Computed values

1. Y$_{2}$ZnAl$_{3}$ (space group P6$_{3}$/mmc): PBEsol density of states within about 0.4 eV of the Fermi level 0.630 states/eV per atom, shear modulus (Hill average) 54.93 GPa, Young's modulus (Hill average) 134.1 GPa, elastic constant C11 166.8 GPa, elastic constant C12 43.22 GPa, elastic constant C13 45.12 GPa
2. B$_{3}$Al$_{2}$P$_{4}$As (space group R3m): optB88-vdW density of states within about 0.2 eV of the Fermi level 0.082 states/eV per atom
3. CsBeAs (space group P$\bar{6}$m2): WC formation energy -0.35 eV/atom
4. CdHgZnSe$_{3}$ (space group Pmm2), same cell size and shape as CdHgZnS$_{3}$: r2SCAN mean distance to the nearest neighbour 2.414 Å, mean distance from the Se site to its 4 nearest neighbours 2.483 Å
5. TiCu$_{2}$Pd (space group P4/mmm): optB86b-vdW volume 13.7 Å³/atom
6. GaAl$_{3}$P$_{3}$Sb (space group Cm): PBEsol formation energy -0.35 eV/atom
7. CuZnInSe3 (space group Cm): HSE06 volume 24.3 Å³/atom
8. Sr$_{3}$Ga$_{2}$Se$_{6}$ (space group I4/mmm): r2SCAN density of states within about 0.4 eV of the Fermi level 0.192 states/eV per atom
9. MnFe$_{2}$Rh (space group I4/mmm): MACE-MPA-0 (machine-learned potential) (remark: without LO-TO splitting) highest zone-center phonon frequency 206 cm-1
10. ScZr$_{2}$MgN (space group P4/mmm), (001) biaxial strain, ε = +0.8%: r2SCAN strain normal to the (001) plane -0.486 %
11. CoCN$_{2}$ (space group P6$_{3}$/mmc): HSE06 (remark: doubtful: a missing or small moment may come from starting with too little spin, or none) density of states within about 0.4 eV of the Fermi level 0.269 states/eV per atom
12. Pb$_{4}$S$_{7}$O (space group P1): r2SCAN density 5.801 g/cm³, mean distance to the nearest neighbour 2.209 Å, lattice constant a 5.367 Å, lattice constant b 7.434 Å, lattice constant c 7.718 Å, mean distance from O to its 3 nearest neighbours 2.223 Å